According to HSE06, a substitutional Al impurity at the Ge site (next to 3 Ir and 6 Mg) in hexagonal magnesium iridium germanide (MgIrGe) (space group P$\bar{6}$2m) (1 in 9) has a near-Fermi-level density of states (DOS, window half-width ≈ 0.4 eV) of 0.241 states/eV per atom.

At the r2SCAN level, a neutral Ru-on-Nb antisite in NbRuGe (space group P-6m2) (36-atom cell) shows a near-Fermi-level density of states (DOS, window half-width ≈ 0.4 eV) of 0.496 states/eV per atom.

At the r2SCAN level, a neutral Rh-site vacancy (14-fold site) in tetragonal Rh$_{3}$CuAl$_{2}$ intermetallic (space group P4/mmm) (24-atom cell) shows a near-Fermi-level density of states (DOS, window half-width ≈ 0.4 eV) of 0.466 states/eV per atom.

At the TASK level, trigonal titanium indium gallium nitride (Ti$_{9}$InGa$_{2}$N$_{3}$) (space group P$\bar{3}$m1) shows a near-Fermi-level density of states (DOS, window half-width ≈ 0.4 eV) of 0.997 states/eV per atom.

According to r²SCAN+SOC, a substitutional Zn impurity at the Au site in L12 AuCu$_{3}$ (space group Pm$\bar{3}$m) (1 in 8) has a near-Fermi-level density of states (DOS, window half-width ≈ 0.4 eV) of 0.295 states/eV per atom.

At the r²SCAN+D3(BJ) level, a substitutional Ge impurity at the Ti site in δ′-Ti$_{2}$N (1 in 20) shows a near-Fermi-level density of states (DOS, window half-width ≈ 0.4 eV) of 0.516 states/eV per atom.

At the r²SCAN+rVV10 level, tetragonal Ti$_{4}$CoCu$_{3}$ intermetallic (space group I4mm) shows a near-Fermi-level density of states (DOS, window half-width ≈ 0.4 eV) of 0.884 states/eV per atom.

According to PBEsol, a substitutional Cu impurity at the Ni site in hexagonal Ru$_{3}$Ni intermetallic (space group P$\bar{6}$m2) (1 in 9) has a near-Fermi-level density of states (DOS, window half-width ≈ 0.4 eV) of 0.982 states/eV per atom.